First-principles data

a-Al2O3-coated WSe2 monolayer, Al atom (bonded to 6 O at 1.84 to 2.04 Å; 6.1 Å into the amorphous Al2O3 from the interface) in a stack / r2SCAN ΔSCF on HSE06+D3(BJ) geometries (remark: atoms' shifts narrowly missed their lab check; one small model of the interface; the frozen core made Al's shifts 12% off in test molecules) / Al 2p chemical shift from the average binding energy in the bulk-like region of the amorphous Al2O3: -0.28 eV
HfZrO4 [Pc], Cu on Hf's site, polar orthorhombic phase, Hf and Zr in alternate (001) planes, charge +1, spin 2, about C1 symmetry, nucleus: O with 1 Cu at 1.98 Å, 2 Zr at 2.14 to 2.34 Å and 1 Hf at 2.24 Å, 1.98 Å from the atom with the most spin / r2SCAN on HSE06 geometries (remark: this charge is never the stable one; a lower, rearranged state exists; in a test radical the isotropic part was over 25% off the all-electron value) / Fermi contact hyperfine coupling a_iso of ¹⁷O: -15.3 MHz / electron–nuclear dipolar coupling constant T for ¹⁷O (A∥ = A_iso + 2T): -8.07 MHz
Σ9 (221)[1-10] symmetric tilt grain boundary in CsCl-type NiAl doped with interstitial carbon, segregant areal density 1.35 nm^-2 / PBEsol + Landauer transport (remark: the same calculation in r2SCAN missed its lab check on pure metals' clean boundaries; a lower structure may exist; may not be converged) / change in specific resistance relative to the clean grain boundary: 0.010 fΩ m² / Sharvin-corrected specific resistance: 1.07 fΩ m² / mean probability of electron backscattering at the interface: 53.3 % / conductance per area from the Landauer formula: 0.4966 ×10¹⁵ S/m²
α-cristobalite SiO2(101) with 4.9 single silanols per nm², reaction O-WF5* + AlEt3 → O-WEtF4* + AlEt2F (ligand swap with a co-reactant; following O-H* + WF6 → O-WF5* + HF; the grafted W is bonded to one O of the surface), 1.63 nm² cell / r2SCAN+rVV10 (remark: not checked against measurements; the saddle covers only part of the step) / activation barrier from the adsorbed state: 0.46 eV / transition state energy with respect to the isolated reactants: -0.82 eV / reverse activation energy from the adsorbed products: 1.33 eV / max(E_j − E_i) over all states i and later states j of the reaction path, including the desorbed state: 1.65 eV